{"formula": "GaZrPt2", "sg": "Cmcm, orthorhombic", "case": "dilute solid solution of tellurium", "xc": "DFT-r2SCAN", "remark": "it replaces Ga; with a chemical potential of -0.72 eV for the replaced atom", "solution energy relative to the elemental solute [eV]": 1.06}